{"compound": "CsBrF", "space_group": "I4/mmm", "method": "r²SCAN", "shear modulus (Hill average) [GPa]": 7.90, "Young's modulus (Hill average) [GPa]": 20.98, "elastic constant C11 [GPa]": 26.78, "elastic constant C12 [GPa]": 14.61, "elastic constant C13 [GPa]": 12.66, "elastic constant C33 [GPa]": 56.02}
{"compound": "Hf8InGaC4Te2", "space_group": "Imm2", "method": "r²SCAN", "formation energy [eV per atom]": -0.9}
{"compound": "Zr6AuAg(100) slab", "space_group": "I4/mmm", "system": "11.2 Å thick layer", "method": "r2SCAN+D3(BJ)", "remark": "doubtful: it includes the strain energy of another functional's geometry", "surface energy [J/m²]": 2.0}
{"compound": "Hf3ZrPd2", "space_group": "P4mm", "method": "vdW-DF3-opt2", "density of states within about 0.4 eV of the Fermi level [states/eV per atom]": 0.670}
{"compound": "niobium monosulfide (NbS)", "space_group": "P-3m1", "method": "DFT-LDA", "density of states within about 0.4 eV of the Fermi level [states/eV per atom]": 0.625}
{"compound": "Hf4CuZn(110) slab", "space_group": "P4/mmm", "system": "4.5 Å thick layer", "method": "vdW-DF", "remark": "doubtful: it includes the strain energy of another functional's geometry", "surface energy [J/m²]": 1.9}
{"compound": "LiMgCl2Br", "space_group": "P2_1/m", "method": "rVV10", "lowest optical phonon at the zone centre (negative if imaginary) [cm⁻¹]": 51.09}
{"compound": "Si4CGe3", "space_group": "P3m1", "system": "(11-20) surface, 3.7 Å film", "method": "r²SCAN", "surface energy [J/m²]": 0.6}
{"compound": "TaV2Ge6(001) slab", "space_group": "C222", "system": "6.6 Å thick layer", "method": "HSE", "remark": "doubtful: it includes the strain energy of another functional's geometry", "surface energy [J/m²]": 1.3}
{"compound": "Mn5Al(100) slab", "space_group": "Cmmm", "system": "3.9 Å thick layer", "method": "MACE-MPA-0 (machine-learned potential)", "surface energy [J/m²]": 2.1}
{"compound": "LaInOSe2(100) slab", "space_group": "P4/nmm", "system": "8.2 Å thick layer", "method": "BLYP", "remark": "doubtful: it includes the strain energy of another functional's geometry", "surface energy [J/m²]": 0.3}
{"compound": "Mg2CdZnTe4", "space_group": "Amm2", "system": "V_Te^{0} (next to 1 Cd, 2 Mg and 1 Zn), 48 atoms per supercell", "method": "HSE", "remark": "doubtful", "theoretical widest gap near the Fermi level [eV]": 2.217, "theoretical gap between filled and empty levels [eV]": 2.217}
{"compound": "body-centered cubic strontium", "system": "O_i^{0}, 32-atom host supercell, chemical potentials taken from the elemental phases", "method": "r²SCAN", "formation energy [eV]": -5.7}
{"compound": "In3Se4", "space_group": "R-3m", "method": "rVV10", "elastic constant C33 [GPa]": 48.41, "elastic constant C44 [GPa]": 12.76, "Poisson's ratio (Hill average)": 0.304}
{"compound": "hexagonal zinc indium sulfide", "space_group": "P-3m1", "system": "Hg_In (6-fold site), 1 out of 12", "method": "r2SCAN+rVV10", "remark": "doubtful: the moment doesn't fit the electron count, so bands are partly filled on this k-mesh", "net spin moment of the cell [μB]": 0.559, "largest spin moment on one atom [μB]": 0.080}
{"compound": "Ti4CoBi2(101) slab", "space_group": "I4/mcm", "system": "6.5 Å thick layer", "method": "HSEsol", "density of states within about 0.2 eV of the Fermi level [states/eV per atom]": 0.579}